Simulation summary

tetragonal ZrNb<sub>2</sub> (space group I4/mmm)
functional: r2SCAN
absorption of a small sphere in water (400 to 700 nm): 14 μm²/μm³
absorption of a small sphere in water (700 to 1350 nm): 4.0 μm²/μm³

C10H14ClN3O2 (space group Cc)
functional: r²SCAN+rVV10
calculated least direct gap: 2.85 eV